First-principles data

Ga4SeS3 in #6, Ga_i (q = 0) defect, pure-element reservoirs, 32-atom supercell by PBE+D3(BJ) (remark: doubtful: it includes the strain energy of another functional's geometry) -> defect formation energy 2.10 eV
In4Ga2P3As3 in P1, neutral As-on-P antisite (site 3 of 3), 24-atom cell, from the pure elements by LDA (remark: doubtful: it includes the strain energy of another functional's geometry) -> defect formation energy -0.10 eV
Mg2SSe in P-4m2, neutral S-on-Se antisite, 32-atom cell, from the pure elements by PBE -> defect formation energy -0.33 eV
PbSi4C5 in #160, Va_C (q = 0) defect (site 2 of 5), pure-element reservoirs, 30-atom supercell by PET-MAD-S 1.6 (machine-learned potential) -> defect formation energy 2.50 eV
Ti2Ag in #139, N_i (q = 0) defect, +2% biaxial (001) strain, 27-atom supercell, Ti-rich conditions by r2SCAN (remark: doubtful: it includes the strain energy of another functional's geometry) -> defect formation energy -2.58 eV
PdPb2 in #140, Va_Pb (q = 0) defect, in the lead-rich limit, using a cell of 24 atoms by PET-OMAD-S (machine-learned potential) -> defect formation energy 0.91 eV
ZrSiS in Cmme, neutral Si vacancy, under +1.6% of biaxial strain in the (110) plane, 24-atom cell, from the pure elements by PBEsol -> defect formation energy 2.27 eV
BaCd2Sb2 in #164, H_i (q = 0) defect, pure-element reservoirs, 30-atom supercell by SevenNet-l3i5 (machine-learned potential) -> defect formation energy 0.19 eV
ScNbC2 in #166, Va_Sc (q = 0) defect, +1% equibiaxial strain in (0001) ∥ cubic {111}, supercell size: 28 atoms, pure elemental reservoirs by PBEsol -> defect formation energy 8.21 eV
W2SSe3 in #2, Va_S (q = 0) defect, pure-element reservoirs, 24-atom supercell by PBE+D3(BJ) -> defect formation energy 3.68 eV
Mo2Se3Te in P3m1, neutral Mo vacancy (next to 3 Se and 3 Te), 24-atom cell, from the pure elements by r2SCAN+rVV10 (remark: doubtful: it includes the strain energy of another functional's geometry) -> defect formation energy 4.00 eV
RuPt in #187, N_i (q = 0) defect, in the platinum-rich limit, using a cell of 36 atoms by SCAN (remark: doubtful: it includes the strain energy of another functional's geometry) -> defect formation energy 0.56 eV